[r2SCAN] orthorhombic Cu3HfSe2S2 [No. 35]: mean density of states in a window of roughly ±0.4 eV centred on E_F = 0.695 states/eV per atom, highest zone-center phonon frequency of the computed cell = 376.6 cm-1, energy of mixing ΔE_mix (reference states: HfCu3S4 and HfCu3Se4, both in space group P-43m) = -4.455 meV per atom
[r2SCAN] monoclinic IrNb5 [No. 10]: mean density of states in a window of roughly ±0.4 eV centred on E_F = 0.744 states/eV per atom